Crystal  Space group  System  Theory  Remark  Isotropic part of the zinc-67 hyperfine coupling [MHz]  Zn-67 anisotropic HFCC A_dip (A∥ = A_iso + 2A_dip) [MHz]
wurtzite zinc(II) oxide  P6_3mc  S_O, charge +1, spin 1/2, about C1 symmetry, nucleus: Zn with 3 O at 1.93 to 1.94 Å and 1 S at 2.28 Å, 2.28 Å from the atom with the most spin, the higher in isotropic coupling's size of 2 such  PBEsol on HSE06 geometries  this charge is never the stable one; not fully relaxed; probably depends on the cell's size; sensitive to the k-mesh; the isotropic part lacks core polarization  -5.45  1.55